We ran r²SCAN on a Co_Ni center in Mg₂PdNi (space group No. 123) (25% Co) and found that its electronic DOS in a window of about ±0.4 eV centered on the Fermi energy is 0.393 states/eV per atom, its electron spin polarization in an energy window around E_F is -4.44 %, its net spin magnetization integrated over the cell is 0.458 Bohr magnetons and its maximum site-projected spin moment is 1.524 Bohr magnetons. We ran PET-OMat-S (machine-learned potential) on an Ag_Pd center in SrPd₄In₆ (space group No. 121) (1 in 12) and found that its substitution energy E_sub is 1.02 eV. We ran rev-vdW-DF2 on a 2D slab of TlAsS₂ (space group No. 2) (2 layers) and found that its VBM depth below vacuum is 5.00 eV. We ran TASK on a P_Si center in a sheet of SiC (6.25% P) and found that its net spin magnetization integrated over the cell is 1 Bohr magnetons and its maximum site-projected spin moment is 0.257 Bohr magnetons. We ran PBEsol on a (1 0 0) slab of Eu₂CN₂Cl₂ (space group No. 12) (14.2 Å film) and found that its mean nearest-neighbour distance is 2.031 angstrom, its z_max − z_min of the slab's atomic positions is 12.15 angstrom and its shortest interatomic contact is 1.235 angstrom. When LiCuAlGaSe4 (space group I-4) is calculated with PBEsol+D3, the average volume per atom is 21.6 Å^3/atom. When a Znᵢ× center in Y₂ScZn (space group No. 99) (32-atom cell) is calculated with r²SCAN, the maximum host-atom displacement is 0.491 angstrom. We ran r²SCAN on a Re_Bi center in trirutile MgBi₂O₆ (1 in 8) and found that its unit-cell parameter a is 4.836 angstrom, its lattice parameter c is 9.800 angstrom, its average distance from the dopant site to its 6 nearest neighbors is 1.900 angstrom and its relative change in mean atomic volume is 0.103 %.